A neutral Cl-site vacancy (site 1 of 3) in titanium trichloride [C2/c] (32-atom cell, Ti-rich growth conditions) was studied in HSE06+D3(BJ) (remark: doubtful: it includes the strain energy of another functional's geometry), where its ΔEf equals 0.58 eV.
A neutral In-site vacancy (site 2 of 4) in In₄N₃As [P3m1] (vs. pure elements, 32 atoms/cell) was studied in r²SCAN (remark: doubtful), where its ΔEf equals 3.63 eV.
A neutral O interstitial in ZrSnS4 [C2/m] (36-atom cell, from the pure elements) was studied in LDA (remark: doubtful: it includes the strain energy of another functional's geometry), where its ΔEf equals -1.63 eV.
Within HSE06, a neutral Zr vacancy in ZrTi4Fe5 [P4/mmm] (40-atom cell, from the pure elements) (remark: doubtful: it includes the strain energy of another functional's geometry) is found to have a ΔEf of 3.72 eV.
Within PET-MAD-S 1.6 (machine-learned potential), a neutral Ag-site vacancy (next to 3 Ag and 3 Te) in Ag₈SeTe₃ [P1] (vs. pure elements, 24 atoms/cell) is found to have a ΔEf of 0.24 eV.
A neutral interstitial N atom in PtAg₇ [Fm3̄m] (32-atom cell, Pt-rich growth conditions) was studied in MACE-MPA-0 (machine-learned potential), where its ΔEf equals 2.65 eV.
A neutral N interstitial in Ca2PtAu [Fm-3m] (32-atom cell, from the pure elements) was studied in r²SCAN (remark: doubtful), where its ΔEf equals -0.08 eV.
A neutral Zn vacancy in Cd2ZnSeTe2 [I-4m2] (30-atom cell, from the pure elements) was studied in HSE06 (remark: doubtful: it includes the strain energy of another functional's geometry), where its ΔEf equals 3.51 eV.